DFT (r2SCAN) run on GaCdPS (R3m, rhombohedral) (remark: without LO-TO splitting) finished: highest Γ-point phonon frequency = 342 1/cm
DFT (r2SCAN) run on SnFe3Ge (R-3m, rhombohedral) (remark: without LO-TO splitting) finished: highest Γ-point phonon frequency = 280 1/cm
r2SCAN+rVV10 run on ordered KI0.5Br0.5 (R-3m, rhombohedral) (remark: without LO-TO splitting) finished: highest Γ-point phonon frequency = 142 1/cm
r2SCAN+rVV10 run on InBi3S6 (R3m, rhombohedral) (remark: without LO-TO splitting) finished: highest Γ-point phonon frequency = 277 1/cm
DFT (r2SCAN) run on K2Al2Si3O10 (Fdd2) (remark: without LO-TO splitting) finished: highest Γ-point phonon frequency = 1111 1/cm
DFT (r2SCAN) run on yttrium metaphosphate (C2221, orthorhombic) (remark: without LO-TO splitting) finished: highest Γ-point phonon frequency = 1284 1/cm
DFT (r2SCAN) run on elpasolite InNaCs2F6 (remark: without LO-TO splitting) finished: highest Γ-point phonon frequency = 479 1/cm
r2SCAN+rVV10 run on germanium diselenide (Ibam, orthorhombic) (remark: without LO-TO splitting) finished: highest Γ-point phonon frequency = 329 1/cm